First-principles data

r²SCAN gives FePb2TaO6 (I4/m) (remark: not the ground state; doubtful) a reciprocal of the direction-averaged inverse hole effective mass of 0.748 mₑ.